First-principles data

[DFT-r2SCAN] Li2O3(O2) [Cm]: volume = 9.8 Å³/atom